Calculated properties

| Formula | Symmetry | Case | Functional | Remark | Result |
|---|---|---|---|---|---|
| Nb2VPt | P42/mmc | Zr substituting for V, 1 in 8 | DFT-r2SCAN | doubtful: the cells may be in different spin or electronic states, so their differences needn't come from the stated change | net spin magnetization integrated over the cell 4.468 Bohr magnetons |
| indium gallium aluminum phosphide (InGa3Al2P6) | C2 | - | PBEsol+D3(BJ) | - | orientationally averaged effective hole mass (harmonic average) 0.243 m_0 |
| Ag-Cu compound Ag3Cu2 | P4/mmm | (1 0 1) facet, d_slab = 11.1 Å | HISS | - | work function 4.13 eV |
| Hf-In compound Hf3In4 | P4/mbm | (1 0 0) facet, d_slab = 15.2 Å | DFT-r2SCAN | - | E_surf 1.44 J/m2 |